Simulation summary

We ran r²SCAN on Ca3PtGa3Ge2 (P-62m) and found that its mean Bader charge (Ca) is 1.35 e, its mean Bader charge (Pt) is -1.56 e, its mean Bader charge (Ga) is 0.07 e and its mean Bader charge (Ge) is -1.35 e. When Sr9Bi3N2 (P-3m1) is calculated with r2SCAN+rVV10, the resistivity times mean free path along worst axis is 64.8 ×10⁻¹⁶ Ω m². When K2Pb2Ge2O7 (P-3) is calculated with r2SCAN shifted to the HSE06 gap, the refractive index at 589 nm (across c) is 1.95 and the refractive index at 589 nm (along c) is 1.90. We ran r²SCAN on Sr2LaTaO6 (C2/m) and found that its mean Bader charge (Sr) is 1.62 e, its mean Bader charge (La) is 2.10 e, its mean Bader charge (Ta) is 3.01 e and its mean Bader charge (O) is -1.39 e. We ran r2SCAN+SOC on Cs2HgPtCl6 (I4/mmm) and found that its valence spin splitting is 0.00 meV, its valence spin splitting coefficient α is 0.00 eV Å, its conduction spin splitting is 0.00 meV and its conduction spin splitting coefficient α is 0.00 eV Å. When Mg2NiZn3 (R-3m) is calculated with r²SCAN, the plasma frequency is 5.68 eV, the rms Fermi velocity is 7.92 ×10⁵ m/s, the resistivity times mean free path is 12.6 ×10⁻¹⁶ Ω m², the lowest plasma frequency is 5.33 eV, the highest plasma frequency is 5.85 eV and the resistivity times mean free path along best axis is 11.7 ×10⁻¹⁶ Ω m². When Ca2Ir4ZnSi3 (P-4m2) is calculated with r²SCAN (remark: metallic, and in good metals electrons carry most of the heat), the bulk over shear modulus is 2.76, the longitudinal sound speed is 4.94 km/s, the transverse sound speed is 2.44 km/s, the mean sound speed is 2.74 km/s, the Debye temperature is 319 K and the minimum lattice thermal conductivity is 0.83 W/(m K). When Sr2RhPdIn4 (Amm2) is calculated with r²SCAN, the interband ε2 (3 eV) is 11 and the interband ε2 (5 eV) is 4.3.